r2SCAN predicts that AgZn6Al17O32 in P-4m2 has an incompressibility of 208 GPa.
r2SCAN+rVV10 gives LiAc3GeTe3 in I4132 a net magnetization of 0.0 μB per atom.
r2SCAN+rVV10 predicts that W$_2$Fe$_2$GaSb in I$\bar{4}$2d has a ρ$_{calc}$ of 11.97 g/cm^3, a formation energy ΔE$_{cp}$ relative to the most competing phases of 282 meV/atom and a cohesive energy E$_c$ of 5.21 eV atom⁻¹.
r2SCAN gives the (100) surface of ZnInGeAs3 in Cm (remark: on the InAs side of (100), next to As and In) a dissociative adsorption barrier of gas-phase H$_2$ (r2SCAN) of 0.86 eV, an E$_{ads}$(dissociated H$_2$, adjacent fragments, r2SCAN) of 0.18 eV and a transition-state (TS) energy for H$_2$ splitting at the r2SCAN level of 0.86 eV.